{"formula": "(0001) ilmenite-type LN surface", "sg": "R-3, #148", "case": "18.9 Å film", "xc": "PBE+D2", "remark": "doubtful: it includes the strain energy of another functional's geometry", "surface energy [J/m2]": 0.57}
{"formula": "HfZrC2", "sg": "R-3m", "case": "(11-20) surface, 8.3 Å film", "xc": "GGA-PBE", "surface energy [J/m2]": 3.41}
{"formula": "(100) N6NbTi5 surface", "sg": "C2/m, #12", "case": "13.5 Å film", "xc": "GGA-PBEsol", "surface energy [J/m2]": 2.86}
{"formula": "(11-20) alpha-nickel monosulfide surface", "case": "3.4 Å film", "xc": "SevenNet-l3i5 (machine-learned potential)", "surface energy [J/m2]": -0.05}